orthorhombic dinickel silicide (space group Pmmn), (010) surface plane, d_slab = 5.6 Å by r²SCAN => E_vac − E_F 5.0 eV; vs measured: Ni2Si (Pnma): work function = 4.94 eV
trigonal ScCuSe2 (space group P3m1), (11-20) surface plane, d_slab = 3.9 Å by GGA-PBEsol => surface energy per unit area 0.5 J/m^2
BaMo3Te3, slab model of the (0001) surface, roughly 11 Å in thickness, outermost Ba sites occupied by Sr by GGA-PBEsol => E_vac − E_F 3.5 eV
monoclinic CsInBr2 (space group C2/c), (001) surface plane, d_slab = 16.7 Å by r²SCAN => electron affinity (EA) 2.0 eV
Mg8In (space group I4/mmm), neutral B interstitial, 27-atom cell by r²SCAN => maximum host-atom displacement 0.081 Å
tetragonal Sc2Pt4AlSi3 (space group P-4m2), Sc_i^{0} defect, pure-element reservoirs, 40-atom supercell by r2SCAN+SOC => defect formation enthalpy ΔH_f 2.6 eV
orthorhombic SrMn2SiGe (space group Cmcm) by AM05 => net magnetic moment μ 0.8 μ_B/atom
Na2MgSnSe4 (space group I-4) by GGA-PBEsol => hole eff. mass (directional harmonic avg.) 0.549 m_0, C11 51.48 GPa, C12 22.09 GPa, C13 21.70 GPa, C33 16.43 GPa